NaTlSb2Se4 [C2/m], +1% uniaxial strain along [001] by DFT (PBEsol) → strain-induced change in total energy 0.366 meV per atom, applied uniaxial stress (σ > 0 for tension) 0.470 GPa
FeCo2 [C2/m], (001)-plane biaxial strain: +3%, cell clamped out of plane by SevenNet-0 (machine-learned potential) → strain-induced change in total energy 11.56 meV per atom, mean in-plane stress σ∥ (positive = tensile) 6.103 GPa
Cs2ZnS2 [Ibam], +4.5% biaxial strain in the (001) plane, other dimensions held by SevenNet-l3i5 (machine-learned potential) → strain-induced change in total energy 12.02 meV per atom, mean in-plane stress σ∥ (positive = tensile) 1.128 GPa
NiWO4 [P2/c], +1.5% uniaxial strain along [001], other dimensions held by PET-OMat-S (machine-learned potential) → strain-induced change in total energy 2.326 meV per atom, applied uniaxial stress (σ > 0 for tension) 4.326 GPa
Ti4PtNi3Si4 [Pm], +1.2% biaxial strain in the (001) plane by DFT (PBEsol) → strain-induced change in total energy 4.069 meV per atom, mean in-plane stress σ∥ (positive = tensile) 4.022 GPa
SnGeTe2 [R3m], (0001) in-plane biaxial strain of -2% by PET-MAD-S 1.6 (machine-learned potential) → strain-induced change in total energy 4.322 meV per atom, mean in-plane stress σ∥ (positive = tensile) -1.114 GPa
Na4AuCuP2 [C2/m], +3% biaxial strain in the (100) plane, other dimensions held by SevenNet-0 (machine-learned potential) → strain-induced change in total energy 8.274 meV per atom, mean in-plane stress σ∥ (positive = tensile) 1.931 GPa
Pt2PdNiGe4 [Pm], uniaxially strained by -3% along [001] by PET-OMat-S (machine-learned potential) → strain-induced change in total energy 4.568 meV per atom, applied uniaxial stress (σ > 0 for tension) -3.017 GPa
η-AuSn4 [Ccce], +1.6% biaxial strain in the (010) plane by PET-OMAD-S (machine-learned potential) → strain-induced change in total energy 2.673 meV per atom, mean in-plane stress σ∥ (positive = tensile) 1.077 GPa
MgInAlO4 [R3m], uniaxially strained by +0.5% along [0001] by SevenNet-l3i5 (machine-learned potential) → strain-induced change in total energy 0.160 meV per atom, applied uniaxial stress (σ > 0 for tension) 0.903 GPa
Ga2PAs [Pmn21], (001) in-plane biaxial strain of -2% by GFN1-xTB (tight binding) → strain-induced change in total energy 5.882 meV per atom, mean in-plane stress σ∥ (positive = tensile) -2.073 GPa
Nb2C [P-3m1], +1% biaxial strain in the (0001) plane, other dimensions held by MACE-MPA-0 (machine-learned potential) → strain-induced change in total energy 4.642 meV per atom, mean in-plane stress σ∥ (positive = tensile) 5.106 GPa
ScGe2SbTe5 [P3m1], (0001) in-plane biaxial strain of +1% by DFT-LDA → strain-induced change in total energy 1.569 meV per atom, mean in-plane stress σ∥ (positive = tensile) 0.881 GPa
Pb2HfTiO6 [Pmm2], uniaxially strained by -2% along [010] by SevenNet-l3i5 (machine-learned potential) → strain-induced change in total energy 2.792 meV per atom, applied uniaxial stress (σ > 0 for tension) -3.002 GPa
Ga2TeSe, 2D form, εxx = +2%, other strain components zero, x ∥ shortest lattice vector by PET-OMat-S (machine-learned potential) → strain-induced change in total energy 2.610 meV per atom, uniaxial stress as force per unit width (positive for tension) 1.179 N/m
berthierite (FeSb2S4), -2.4% axial strain along [100] at fixed cross-section by r2SCAN meta-GGA (remark: doubtful) → strain-induced change in total energy 2.944 meV per atom, applied uniaxial stress (σ > 0 for tension) -1.949 GPa
MnCoNi [P3m1], (0001) in-plane biaxial strain of +3% by MEAM (force field) → strain-induced change in total energy 17.61 meV per atom, mean in-plane stress σ∥ (positive = tensile) 7.787 GPa
monoclinic GaAlO3 [C2/m], (001) in-plane biaxial strain of -2% by PET-MAD-S 1.6 (machine-learned potential) → strain-induced change in total energy 10.00 meV per atom, mean in-plane stress σ∥ (positive = tensile) -8.237 GPa
rock salt CaS [Fm-3m], uniaxially strained by +2% along [001] by revPBE → strain-induced change in total energy 2.783 meV per atom, applied uniaxial stress (σ > 0 for tension) 1.811 GPa
NbNi9Al2 [P4/mmm], uniaxially strained by +0.75% along [100] by optB88-vdW → strain-induced change in total energy 0.336 meV per atom, applied uniaxial stress (σ > 0 for tension) 1.201 GPa
cubic LaAlO3, uniaxially strained by -1.5% along [110] by PET-OMAD-S (machine-learned potential) → strain-induced change in total energy 2.699 meV per atom, applied uniaxial stress (σ > 0 for tension) -5.447 GPa
beta-quartz SiO2, uniaxially strained by -1% along [0001] by DFT (PBEsol) → strain-induced change in total energy 0.428 meV per atom, applied uniaxial stress (σ > 0 for tension) -0.949 GPa
α-Si3N4, uniaxially strained by +1.6% along [11-20] by PET-MAD-S 1.6 (machine-learned potential) → strain-induced change in total energy 2.850 meV per atom, applied uniaxial stress (σ > 0 for tension) 5.467 GPa
CoNiSi2 [P4/mmm], (100) in-plane biaxial strain of -1.2% by GFN1-xTB (tight binding) → strain-induced change in total energy -0.585 meV per atom, mean in-plane stress σ∥ (positive = tensile) 0.693 GPa
Ti4Si3Ge [P2/m], uniaxially strained by -1.5% along [100] by PET-MAD-S 1.6 (machine-learned potential) → strain-induced change in total energy 1.113 meV per atom, applied uniaxial stress (σ > 0 for tension) -1.524 GPa
Ba2CuTlO5 (Tl-1201), (001) in-plane biaxial strain of +3% by MACE-MPA-0 (machine-learned potential) → strain-induced change in total energy 12.50 meV per atom, mean in-plane stress σ∥ (positive = tensile) 3.880 GPa
beta-GaS, (0001) in-plane biaxial strain of +3% by PET-OMAD-S+D3(BJ) (machine-learned potential) → strain-induced change in total energy 15.63 meV per atom, mean in-plane stress σ∥ (positive = tensile) 3.849 GPa
PbSnI4 [R-3m], (0001)-plane biaxial strain: +1.5%, cell clamped out of plane by rev-vdW-DF2 → strain-induced change in total energy 1.970 meV per atom, mean in-plane stress σ∥ (positive = tensile) 0.498 GPa
MnPtNi6 [Fm-3m], +0.75% uniaxial strain along [001] by PET-OMat-S (machine-learned potential) → strain-induced change in total energy 0.307 meV per atom, applied uniaxial stress (σ > 0 for tension) 1.132 GPa
B6O [R-3m], +1.6% uniaxial strain along [1-100], other dimensions held by r²SCAN+rVV10 → strain-induced change in total energy 3.369 meV per atom, applied uniaxial stress (σ > 0 for tension) 9.591 GPa
HfTiN2 [P4/mmm], shear strain of +2.4% between the [100] and [001] directions by PET-OMAD-S (machine-learned potential) → strain-induced change in total energy 2.279 meV per atom, shear stress τ 2.851 GPa
In2Ga2Se3Te [P3m1], (0001) in-plane biaxial strain of -4.5% by PBE+D3 → strain-induced change in total energy 30.93 meV per atom, mean in-plane stress σ∥ (positive = tensile) -4.154 GPa